Simulation summary

Q: What does LDA give for iron-doped tetragonal Hf0.5Zr0.5O2 (space group P42/nmc) with Fe on 12.5% of its cation sites and compensating vacancies on 3.12% of its O sites (stress-free, one quasi-random Hf14Zr14Fe4O62 cell) (remark: not checked against measurements; the tetragonal cell is distorted, and is tetragonal only on average; the gap is narrow, which makes responses unsure)?
A: The average high-frequency dielectric constant ε∞ is 5.67.